r2SCAN+rVV10 predicts that the reaction Ru(EtCp)2 → C14H17Ru* + H* (by C-H scission, and then H2O leaves to the gas; Ru(EtCp)2 = bis(ethylcyclopentadienyl)ruthenium) at a full inhibitor layer of acetic acid (bound by AcOH + OH* → C2H3O2* + H2O; 5.7 per nm²), less one molecule per cell, on w-CoO(0001) with a bridging OH density of 5.7 × 10¹⁴ cm⁻² (Co native oxide model) (lateral cell area: 1.40 nm²) has a transition-state H–O distance (reacting atoms) of 1.21 Å, a transition-state C–Co distance (reacting atoms) of 2.19 Å, a transition-state C–H distance (reacting atoms) of 1.44 Å and a transition-state O–Co distance (reacting atoms) of 2.93 Å. r2SCAN+rVV10 predicts that the reaction O-H* + Hf(OtBu)4 → O-Hf(OtBu)3* + tBuOH (Hf(OtBu)4 = tetrakis(tert-butoxo)hafnium) at a full inhibitor layer of acetic acid (bound by AcOH + OH* → C2H3O2* + H2O; 3.4 per nm²), less one molecule per cell, on amorphous SiO2 with 4.1 OH/nm² (lateral cell area: 1.45 nm²) (remark: an unconfirmed saddle; one patch of a glass that a learned potential made; the slab has a lower form) has a shorter reacting H-O distance at the transition state of 1.13 Å, a TS H···O distance, longer reacting contact of 1.30 Å, a shorter reacting Hf-O distance at the transition state of 2.12 Å and a TS Hf···O distance, longer reacting contact of 2.46 Å. r2SCAN+rVV10 predicts that the reaction [C4H6O]H* + RuO4 → [C4H6O]ORuO2(OH)* at a full inhibitor layer of butanal (bound by butanal → C4H7O* + ½ H2; 3.8 per nm²) on bare Ru(0001) slab (lateral cell area: 1.57 nm²) (remark: its electronic state is in doubt) has a transition-state H–O distance (reacting atoms) of 2.18 Å, a transition-state C–O distance (reacting atoms) of 1.82 Å and a transition-state C–H distance (reacting atoms) of 1.10 Å. r2SCAN+rVV10 predicts that the reaction [CO2]H* + RuO4 → [CO2]ORuO2(OH)* at a full inhibitor layer of HCOOH (bound by HCOOH + NH2* → CHO2* + NH3; 4.3 per nm²) on a-Si3N4 surface bearing 4.3 NH2 groups and 4.3 NH groups per nm² (lateral cell area: 1.16 nm²) (remark: one patch of a glass that a learned potential made; the slab has a lower form) has a transition-state H–O distance (reacting atoms) of 1.29 Å, a transition-state C–O distance (reacting atoms) of 2.11 Å and a transition-state C–H distance (reacting atoms) of 1.27 Å.